Calculated properties

formula & symmetry & method & calculated minimum direct band gap [eV] & bandgap calculated with spin–orbit coupling (SOC) [eV] & calculated lowest direct bandgap including spin-orbit interaction [eV] \\
\hline
PbScO₅As & No. 15 & hybrid DFT (HSE06) & 4.78 & 4.36 & 4.56 \\